Computed values

Compound; System; Functional; Remark; Result
bare Ge(100) p(2×2) surface with tilted dimers; "surface Ge atom (bonded to 3 Ge, and to O of the adsorbate; 0.7 Å below the adsorbate-free surface's top heavy atom) beside intact adsorbed AlMe2(OiPr), 0.78 nm⁻² coverage"; PBEsol ΔSCF on r2SCAN+rVV10 geometries; "its lab check passed, but had no case like this; a 3p hole stands in for the 3d one"; "Ge 3d5/2 binding energy (referenced to the vacuum level of the adsorbate-free surface, calibrated to one measured line) 34.15 eV; Ge 3d5/2 binding energy shift relative to the substrate peak 0.33 eV"
Si0.5Ge0.5(100)-(2×1), with one H on each dimer atom; "surface Ge atom (bonded to H and 2 Ge, and to Al of the adsorbate; 0.3 Å above the adsorbate-free surface's top heavy atom) beside reacted Al(NMe2)3 (inserted into a surface Ge-Si bond), coverage 0.82 per nm²"; r2SCAN ΔSCF on r2SCAN+rVV10 geometries; "its lab check passed, but had no case like this; one random arrangement of the alloy; a 3p hole stands in for the 3d one; other products may be lower"; "Ge 3d5/2 binding energy (referenced to the vacuum level of the adsorbate-free surface, calibrated to one measured line) 33.42 eV; Ge 3d5/2 binding energy shift relative to the substrate peak -0.21 eV; initial-state component of the Ge 3d5/2 binding energy shift with respect to the substrate line -0.44 eV; relaxation contribution to the Ge 3d5/2 chemical shift with respect to the substrate peak 0.23 eV"